Compound	Space group	Case	Functional	Remark	Surface energy γ [J/m²]
monoclinic Ga1 Pt1 S1(101) slab	P21/c	-	DFT-r2SCAN	-	0.62
cubic Ir1 Mn1 Sn1(111) slab	F-43m	-	DFT-r2SCAN	-	1.26
HfTiN2	I41/amd	(001) surface	DFT-PBEsol	-	1.55
BaFe2As2	I4/mmm	(001) surface	DFT-r2SCAN	-	0.67
CuPd3O4	Pnnm	(211) surface	r²SCAN+rVV10	-	1.37
monoclinic Dy9 F11 S8(11-1) slab	C2/m	-	r²SCAN+rVV10	-	1.07
rhombohedral N1 O1 P1(11-20) slab	R32	-	DFT-r2SCAN	may be polar	1.28
rhombohedral H1 N1 O1 Sn1(01-15) slab	R3m	-	r²SCAN+rVV10	may be polar	1.15
orthorhombic Pd9 Zn10(001) slab	Immm	-	DFT-r2SCAN	-	1.09
cubic Bi1 Ir1 K2 O6(111) slab	Fm-3m	-	DFT-r2SCAN	-	0.37
Ca2BeH2F4	I-42m	(102) surface	r²SCAN+rVV10	-	0.39
orthorhombic Au5 Na3 S4(001) slab	Ccce	-	DFT-r2SCAN	-	0.38
(ClO2)PF6	C2/c	(021) surface	r²SCAN+rVV10	perhaps lowered by a distortion	0.26
PbCd2TiO6	R3	(10-17) surface	DFT-r2SCAN	-	0.88
monoclinic Fe1 Si3(010) slab	P21/m	NM calculation	DFT-r2SCAN	-	1.61
tetragonal As1 Ga1 Ge1(101) slab	P41212	-	DFT-r2SCAN	-	0.86
BaAl3	Cmcm	(110) surface	DFT-r2SCAN	-	0.69
orthorhombic Hf1 O4 Sn1(100) slab	Cmmm	-	DFT-r2SCAN	-	1.22
hexagonal Mg1 Ni3 O7(11-20) slab	P63	NM calculation	DFT-r2SCAN	-	2.25
trigonal O6 Pb1 Sn2(10-11) slab	P321	-	DFT-r2SCAN	-	1.28
A15 Ti3Sb(110) slab	-	-	DFT-r2SCAN	-	1.62
kagome FeSn(20-21) slab	-	-	DFT-r2SCAN	-	1.11
Li2NiSi	F-43m	(111) surface, no spin	DFT-r2SCAN	-	0.79
(C2H6)(CH4)(HCl)2(PBrF2)	P-1	(100) surface	r²SCAN+rVV10	-	0.06
K3BSe3	P63/m	(10-11) surface	DFT-r2SCAN	perhaps lowered by a distortion	0.17
cubic Hg1 S4 Zn3(100) slab	P-43m	-	r²SCAN+rVV10	-	0.81
cubic Ga1 N1 Zr3(110) slab	Pm-3m	-	DFT-r2SCAN	-	1.57
tetragonal La1 Sr2(110) slab	P4/nmm	-	DFT-r2SCAN	-	0.43
cubic Al1 Pt6 Sn1(331) slab	Fm-3m	-	DFT-r2SCAN	-	1.78
monoclinic O6 Si2 Zr1(100) slab	C2/c	-	DFT-r2SCAN	-	1.04
cubic Laves phase YCo2(100) slab	Fd-3m	-	DFT-r2SCAN	-	1.55
trigonal Br6 In1 Nb1(11-22) slab	P312	-	r²SCAN+rVV10	-	0.17